Calculated properties

Crystal; Space group; Case; Theory; Remark; Total spin moment per cell [μB]; Largest atomic spin magnetic moment [μB]
hexagonal Ca5P3H; P6_3/mcm; neutral Ca interstitial, 36-atom host supercell; DFT-PBEsol; doubtful: the moment doesn't fit the electron count, so bands are partly filled on this k-mesh; 1.127; 0.084
beta-GaSe; P6_3/mmc; Be atom occupying a Ga lattice site, sublattice concentration 1/16; rev-vdW-DF2; doubtful; 0.170; 0.013
OII-HfO2; -; In atom occupying a Hf lattice site, sublattice concentration 1/8; r2SCAN+rVV10; -; 0.968; 0.107
BeLa3CrS7; P63; neutral S vacancy (site 1 of 3), 24-atom cell; r2SCAN+rVV10; not the ground state; 8; 3.551
2H-AgAlO2; -; Cr atom occupying an Ag lattice site, sublattice concentration 1/8; DFT-HSE06; -; 5; 3.515
CaTi2O4-type MgAl2O4; -; Pt atom occupying an Al lattice site, sublattice concentration 1/12; AM05; -; 0.999; 0.583
triclinic ScAgH4Cr2O10; P-1; Nb atom occupying a Cr lattice site, sublattice concentration 1/6; r2SCAN+rVV10; -; 1; 0.460
ZnSiO3 ilmenite; -; Ag atom occupying a Zn lattice site, sublattice concentration 1/8; DFT-r2SCAN; -; 1; 0.457
trigonal SrFeO6I; P312; Te atom occupying an I lattice site, sublattice concentration 1/6; r2SCAN+rVV10; not the ground state; 29; 4.049
monoclinic NiWO4; -; H atom occupying an O lattice site (next to 1 Ni and 2 W), H doping level: 12.5%; DFT-r2SCAN; not the ground state; 3; 1.576
orthorhombic Bi2S2Se; Immm; As atom occupying a Se lattice site, As doping level: 20%; DFT-PBEsol; -; 0.999; 0.265
monoclinic BaPbHgO2Br2; Cm; neutral antisite Br on the Pb sublattice, 28-atom host supercell; MVS; -; 1.002; 0.425